We ran vdW-DF3-opt1 on monoclinic Mo$_3$S$_3$Se$_2$Te (Cm, no. 8) and found that its E$_f$ is -0.80 eV atom⁻¹.
We ran PET-MAD-S 1.6 (machine-learned potential) on Mg3CdO4 (C2/m) and found that its Hill-averaged shear modulus G$_H$ is 94.26 GPa, its E$_{VRH}$ is 233.2 GPa, its ν$_H$ is 0.237, its polycrystalline P-wave velocity is 7.375 km s⁻¹, its v$_t$ (polycrystal) is 4.329 km s⁻¹ and its Debye temperature from elastic constants is 656.9 K.
When Ag2SbOF5 (Imm2) is calculated with SG4 (remark: doubtful), the orientationally averaged effective hole mass (harmonic average) is 8.299 m_0.
We ran GGA-PBEsol on tetragonal PtMo$_2$Ti$_3$ (P4/mmm, no. 123) (at 4 GPa) and found that its min. optical phonon freq. at Γ (imag. as negative) is 70.87 1/cm.
When tetragonal Sn$_2$Mg$_4$BaSi (P4/mmm, no. 123) is calculated with r²SCAN, the E$_f$ is -0.40 eV atom⁻¹.
When Cd4Zn3S6Se (R3m) (+0.5% biaxial strain in the (0001) plane) is calculated with Stillinger-Weber (force field), the energy difference ΔE with respect to the unstrained lattice is 0.523 meV/atom and the avg. in-plane stress (+ = tension) is 0.725 GPa.
When orthorhombic ordered PbSnS$_{0.5}$Se$_{1.5}$ (Pmm2, no. 25) (-0.75% uniaxial strain along [010]) is calculated with r²SCAN+SOC, the volume is 27.7 Å³/atom.
We ran GGA-PBEsol on hexagonal Ti$_3$N (P6$_3$22, no. 182) and found that its elastic tensor component C$_{44}$ is 75.97 GPa, its ν$_H$ is 0.305, its polycrystalline P-wave velocity is 7.466 km s⁻¹, its v$_t$ (polycrystal) is 3.957 km s⁻¹ and its Debye temperature from elastic constants is 553.5 K.